Computed values

## Co2CaB6 (Immm, no. 71)
DFT-r2SCAN results
Bader partial charge averaged over Ca sites: 1.38 e
Bader partial charge averaged over Co sites: 0.28 e
Bader partial charge averaged over B sites: -0.32 e

## Pt5Sc (C2/m, no. 12)
DFT-r2SCAN results
Bader partial charge averaged over Sc sites: 1.71 e
Bader partial charge averaged over Pt sites: -0.34 e

## K2PuHfS4 (P2/m)
DFT-r2SCAN results
Bader partial charge averaged over K sites: 0.80 e
Bader partial charge averaged over Pu sites: 1.65 e
Bader partial charge averaged over Hf sites: 2.15 e
Bader partial charge averaged over S sites: -1.35 e

## Ca4MgZn2 (R-3m)
DFT-r2SCAN results
Bader partial charge averaged over Ca sites: 1.20 e
Bader partial charge averaged over Mg sites: -0.37 e
Bader partial charge averaged over Zn sites: -2.21 e

## Ni5Co6Fe (Immm, no. 71)
DFT-r2SCAN results
Bader partial charge averaged over Fe sites: 0.35 e
Bader partial charge averaged over Co sites: 0.09 e
Bader partial charge averaged over Ni sites: -0.18 e

## Y4FeIn (C2/c)
DFT-r2SCAN results
Bader partial charge averaged over Y sites: 1.13 e
Bader partial charge averaged over Fe sites: -2.22 e
Bader partial charge averaged over In sites: -2.28 e

## Sn3PdLa (Cmmm, no. 65)
DFT-r2SCAN results
Bader partial charge averaged over La sites: 1.50 e
Bader partial charge averaged over Pd sites: -0.98 e
Bader partial charge averaged over Sn sites: -0.17 e

## Y6FeSn2 (P-62m)
DFT-r2SCAN results
Bader partial charge averaged over Y sites: 1.30 e
Bader partial charge averaged over Fe sites: -3.03 e
Bader partial charge averaged over Sn sites: -2.40 e